Calculated properties

Q: What does rev-vdW-DF2 give for Al3In2N6Sc (Cm, no. 8)?
A: The effective mass of electrons is 0.24 m_0.

Q: What does DFT (PBE) give for a sheet of 2H-WSSe (P63mc) (3 layers) (remark: doubtful: the gap is so narrow that the bands may be inverted)?
A: The effective mass of electrons is 0.32 m_0.

Task: estimate the DFT (PBE) result for CdMg5SeTe5 (P31m, no. 157).
Answer: effective mass of electrons 0.16 m_0

Task: estimate the r²SCAN+D3(BJ) result for MgO4Sn3 (Pmm2, no. 25).
Answer: effective mass of electrons 0.41 m_0

Q: What does PBEsol+D3 give for a 2D sheet of ordered In0.5Ga0.5Se?
A: The effective mass of electrons is 0.16 m_0.

Q: What does DFT (PBE) give for ordered Hf0.5Ti0.5Si0.5Ge0.5O4 (I-4m2, no. 119) (remark: doubtful)?
A: The effective mass of electrons is 4.87 m_0.

Task: estimate the r2SCAN meta-GGA result for C3GaInN6 (R3c, no. 161).
Answer: effective mass of electrons 0.88 m_0

Q: What does r2SCAN meta-GGA give for InN5Sc3Y (I4mm, no. 107)?
A: The effective mass of electrons is 0.28 m_0.

Task: estimate the DFT (PBEsol) result for GeHfN8Si4 (I-4, no. 82).
Answer: effective mass of electrons 0.51 m_0

Task: estimate the DFT (PBEsol) result for Ag2CuLiLu4S8 (Cm, no. 8) (remark: doubtful).
Answer: effective mass of electrons 0.77 m_0

Q: What does r2SCAN meta-GGA give for yttrium orthoaluminate (R32, no. 155)?
A: The effective mass of electrons is 0.52 m_0.

Task: estimate the rVV10 result for a 2D sheet of boron phosphide (P63/mmc, no. 194) (2L).
Answer: effective mass of electrons 0.09 m_0

Q: What does r2SCAN meta-GGA give for O8ScTa2Y (P2, no. 3) (remark: doubtful)?
A: The effective mass of electrons is 1.83 m_0.

Q: What does DFT (PBE) give for InGa2Al4PAs6 (Cm)?
A: The effective mass of electrons is 0.07 m_0.

Q: What does DFT (PBEsol) give for ordered Bi2Se0.5S2.5 (P21/m, no. 11)?
A: The effective mass of electrons is 0.42 m_0.

Task: estimate the mBJ result for AlGa6In4N12Sc (Cm, no. 8).
Answer: effective mass of electrons 0.21 m_0